First-principles data

When monoclinic Ge2IrNi3Si2 (Pm, No. 6) (+2% biaxial strain in the (001) plane) is calculated with revPBE, the mean density of states in a window of roughly ±0.2 eV centred on E_F is 0.315 states/eV per atom, the E(ε) − E(0) is 7.648 meV atom⁻¹ and the average in-plane normal stress (+ tensile, − compressive) is 4.317 GPa.

When Ba2SrHf3O9 (P4/mmm) is calculated with LDA, the electron effective mass m* is 0.44 m_0.

We ran PBEsol on hexagonal CN2Nb2W (P-6m2, No. 187) and found that its mean atomic volume is 10.6 Å³ per atom.

When monoclinic B2Ba2CaO6 (C2/m, No. 12) (-1% biaxial strain in the (001) plane) is calculated with PBEsol, the calculated direct gap E_g,dir is 4.118 eV.

We ran SCAN on a nanosheet of Hf4PtS12Sn and found that its calculated direct gap E_g,dir is 1.750 eV.

When tetragonal MgO3Ti (P4mm, No. 99) is calculated with PBE+D3(BJ) (remark: doubtful), the electron effective mass m* is 1.02 m_0.

When rhombohedral GeMnO3 (R3c, No. 161) (at 5 GPa) is calculated with r2SCAN (remark: not the ground state), the net magnetic moment μ is 1.00 μ_B/atom.

We ran SevenNet-l3i5 (machine-learned potential) on tetragonal ordered Hf0.25Zr0.75S2 (I-42m, No. 121) (remark: without LO-TO splitting) and found that its maximum zone-center phonon frequency (no LO-TO splitting) is 360 cm^-1.